Compound; Symmetry; System; Functional; Remark; Result
C3Ta2Zr; P2_1/m; -; GGA-PBEsol; -; atomic volume 11.5 Å^3/atom
Ga4Mo; Immm; at p = 8 GPa; GGA-PBEsol; doubtful; near-Fermi-level density of states (DOS, window half-width ≈ 0.2 eV) 0.188 states/eV per atom